Computed values

r2SCAN run on CdZnSi4O10 in Amm2 finished: electron effective mass = 0.44 m_0
PBE run on Al1 As1 Ga1 N1 in No. 156 finished: E_form = -0.34 eV per atom
EAM (force field) run on Ti5 W3 in No. 229 (remark: without LO-TO splitting) finished: maximum zone-center phonon frequency (no LO-TO splitting) = 321 cm-1
PBE+D3(BJ) run on As1 P1 S6 Sb2 in No. 8 finished: ρ_calc = 3.699 g/cm^3, mean nearest-neighbor separation = 2.338 Å, a-axis length = 6.684 Å, b lattice parameter = 11.70 Å, lattice parameter c = 6.691 Å, β (conventional cell) = 111.7 deg
PBE run on Hf1 Nb1 O4 in No. 166, -1% (0001) biaxial strain finished: density of states within about 0.2 eV of the Fermi energy = 0.904 states/eV per atom
LDA run on Hf1 Mg1 O3 in No. 140 finished: cell volume per atom = 11.8 A^3/atom
PET-OMat-S (machine-learned potential) run on Fe2 N3 in No. 164 finished: elastic stiffness constant C44 = 90.33 GPa, Poisson's ratio ν_H in the Hill approximation = 0.345, polycrystalline longitudinal sound velocity = 8.180 km s⁻¹, v_t (polycrystal) = 3.978 km s⁻¹, Debye temperature from elastic constants = 665.2 K
r2SCAN run on Cu6 Sn5 in No. 15 finished: smallest first-neighbour distance of copper = 2.518 Å, maximum first-shell Cu–neighbour separation r_max = 2.849 Å